Computed values

- InGaZnO4 in the amorphous state, O atom (neighbours Ga at 1.93 Å (which has 4 O), Zn at 2.01 Å (5 O), Zn at 2.06 Å (4 O), In at 2.23 Å (6 O); 3.59 Å from the defect) at an O vacancy (charge +2; the missing O was bonded to 1 In and 3 Zn; nearest metals Zn at 2.0 Å, In at 2.2 Å, Zn at 2.4 Å, Zn at 2.7 Å and Zn at 3.3 Å): r2SCAN (remark: such values missed their lab check; a learned potential made the glass; includes a lasting rearrangement of the glass) C_Q(¹⁷O) -2.56 MHz, asymmetry ηQ of the quadrupole coupling tensor 0.85
- gas-phase dissociative ionization e⁻ + Ru(allyl)Br → RuBr⁺ + allyl + 2 e⁻: ωB97M-V//ωB97X-D3(BJ) (remark: not checked against measurements) Eth (thermochemical, 0 K) 11.11 eV
- Σ99 (557)[1-10] symmetric tilt grain boundary in fcc Au: r2SCAN (remark: a lower structure may exist; may depend on the cell's size) nearest-neighbor Au-Au distance (shortest) 2.79 Å
- HfF4 (amorphous), reaction Hf* + 4 F* + 2 Al(CH3)3(g) → Hf vacancy + HfF2(CH3)2(g) + 2 AlF(CH3)2(g) at a top Hf atom (originally bonded to 6 F), lateral cell area of 1.39 nm²: HSE06-D3(BJ)//r2SCAN+rVV10 (remark: r2SCAN+rVV10 missed its lab check on which materials etch; one site of one small amorphous model) overall reaction energy per removed atom 3.09 eV
- Mn substituting for W in free-standing monolayer 2H-WS2: HSE06 q at EF = E_VBM + Eg/2 0.00 e, stable charge state, max. 1 e, stable charge state, min. -1 e
- gas-phase dissociative electron attachment e⁻ + PCl2(NEtMe) → PCl(NEtMe)⁻ + Cl: ωB97M-V//ωB97X-D3(BJ) (remark: not checked against measurements) Eth (thermochemical, 0 K) 2.29 eV
- bare W(110), reaction ZrCl4 → ZrCl3* + Cl*, 1.13 nm² cell, gas at 10 Pa: transition-state theory on optB88-vdW//r2SCAN+rVV10 (remark: r2SCAN+rVV10 missed its lab check on sticking probabilities; no saddle was found; the adsorbed molecule has a nearly broken bond; the product can fall back, so it assumes a further step that takes 1 s) log10 of the site-normalised net rate (s⁻¹) at 150 °C, parallel reactions not considered -0.8, log10 of the site-normalised net rate (s⁻¹) at 250 °C, parallel reactions not considered -0.7, log10 of the site-normalised net rate (s⁻¹) at 350 °C, parallel reactions not considered -0.6, log10 of the site-normalised net rate (s⁻¹) at 450 °C, parallel reactions not considered -0.5
- a-InGaZnO (In:Ga:Zn = 5:1:3) with one O atom replaced by Cl, charge +1, as a chloride ion, with Cl bonded to Ga at 2.40 Å, In at 2.53 Å, In at 2.54 Å, In at 2.56 Å: r2SCAN (remark: a learned potential made the glass) ω_max of the defect (harmonic, host fixed) 325 cm^-1, q_Bader of that Cl -0.64 e
- the gas-phase dissociative ionization e⁻ + Sc(OH)2 → Sc(OH)⁺ + OH + 2 e⁻: ωB97M-V//ωB97X-D3(BJ) (remark: not checked against measurements; unsure, as CCSD(T) disagrees) Eth (thermochemical, 0 K) 11.22 eV
- Ga2O3 in the amorphous state, Ga atom (neighbours O at 1.84, 1.87 and 1.90 Å; nearest metal Ga at 3.07 Å; 1.71 Å from the defect) with the most spin in its sphere at an O vacancy holding one H (charge 0; as H on metal; the missing O was bonded to 3 Ga; nearest metals Ga at 1.7 Å, Ga at 1.9 Å, Ga at 2.5 Å, Ga at 3.3 Å and Ga at 3.3 Å): r2SCAN (remark: a learned potential made the glass; this form is never the stable one in HSE06) s-orbital spin population in the atom's PAW sphere 0.201 electrons, p-electron spin moment of the atom within its PAW sphere 0.145 electrons, nd↑ − nd↓ in the atom's PAW sphere -0.004 electrons
- gaseous GaMeCl, name: chloro(methyl)gallium: ωB97M-V without VV10//ωB97X-D3(BJ) dipole moment 2.74 D
- C [Fd-3m], intrinsic stacking fault on (111), under 3% compressive strain along the plane's normal, counting the work against that constant stress, repeated every 46 Å: TASK on r2SCAN geometries (remark: not checked against measurements; a shift away from the gap comes only from the repetition) calculated band gap reduction -0.053 eV, valence-band offset relative to the perfect crystal (positive when the edge is higher) -0.024 eV, ΔEc relative to the perfect crystal (positive = higher in energy) 0.029 eV
- the gas-phase dissociative electron attachment e⁻ + ReO2F → ReOF + O⁻: ωB97M-V//ωB97X-D3(BJ) (remark: not checked against measurements) Eth (thermochemical, 0 K) 5.25 eV
- monolayer WSe2, etch step F2(g) → 2 F (together on 1 Se) (F2 breaking its F-F bond), lateral cell area of 1.51 nm²: ωB97M-V//r2SCAN+rVV10 (remark: not checked against measurements) energy change from the separated reactants to the product -1.68 eV
- Sr3Al2Sn2 [Immm], r2SCAN structure, axes a < b < c: LAK + Boltzmann transport with a constant relaxation time (remark: the same calculation in r2SCAN missed its lab check on Hall coefficients for a constant mean free path; a component's sign depends on the scattering that is assumed; so anisotropic that a polycrystal's value can lie far from the mean) low-field Hall coefficient R0 for H ∥ a at T = 295 K 5.52 ×10⁻¹⁰ m³/C, ordinary low-field Hall coefficient RH for B ∥ b at 295 K (negative for electrons) 2.59 ×10⁻¹⁰ m³/C, normal Hall coefficient at 295 K in a weak magnetic field parallel to c (negative for n-type conduction) 6.08 ×10⁻¹⁰ m³/C, direction-averaged initial slope dρ_H/dB of the ordinary Hall resistivity at 295 K (negative if electron-like) 4.73 ×10⁻¹⁰ m³/C
- MgO(100) (clean surface), C atom (bonded to 3 H and C; one of 2 alike) of intact adsorbed ZnEt2, coverage = 0.71/nm2: PBEsol ΔSCF on r2SCAN+rVV10 geometries (remark: not checked against measurements) core-level C 1s binding-energy shift (relative to C bonded to 3 H and C in gaseous ZnEt2) -1.36 eV